When the (001) surface plane of Ba4PdAu in C2/c (6.4-Å-thick slab) is calculated with HISS, the density of states within about 0.2 eV of the Fermi energy is 0.822 states/eV per atom.
We ran GGA-PBEsol on the (010) surface of MnFeB2 in Amm2 (5.8 Å film) and found that its density of states within about 0.2 eV of the Fermi energy is 0.624 states/eV per atom, its spin polarisation of the electronic states near the Fermi level is -24.23 % and its highest spin moment of any atom is 2.746 μ_B.